orthorhombic PtNiSi₂ (space group Pmn2₁), (010)-oriented surface, 10.7 Å thick layer by MACE-MPA-0 (machine-learned potential) → surface formation energy 1.7 J/m^2
C14 ScMn₂, (101̄0)-oriented surface, 4.2 Å thick layer by PBEsol (remark: doubtful) → surface formation energy 2.2 J/m^2
orthorhombic TaW₂CN₂ (space group Amm2), (010)-oriented surface, 17.6 Å thick layer by r2SCAN+rVV10 → average DOS within approximately ±0.2 eV of the Fermi level 0.297 states/eV per atom
monoclinic MgSiO₃ (space group C2/m), (100)-oriented surface, 15.6 Å thick layer by rigid-ion Morse (force field) → surface formation energy 1.2 J/m^2
orthorhombic TiTaAl₄ (space group Amm2), substitutional Zr on the Ti site, 16.7% Zr substitution by r2SCAN → average DOS within approximately ±0.4 eV of the Fermi level 0.388 states/eV per atom
rhombohedral ZnSiN₂ (space group R3m) by PET-OMAD-S+D3(BJ) (machine-learned potential) → mean atomic volume 10 Å³ per atom
SnSi5C3Ge3 (space group P1), P substituting for Ge (site 1 of 3), 1 in 6 by r2SCAN → lattice constant a 3.543 Å, length of lattice vector b 6.183 Å, lattice parameter c 9.452 Å, average distance from the dopant site to its 4 nearest neighbors 2.289 Å, atomic volume change ΔΩ/Ω_0 -1.434 %
hexagonal diamond Si, (101̄0)-oriented surface, 10.0-Å-thick slab passivated with hydrogen by PBEsol (remark: doubtful: it includes the strain energy of another functional's geometry) → excess energy per unit surface area vs. the bulk and free H₂ molecules 0.176 J/m^2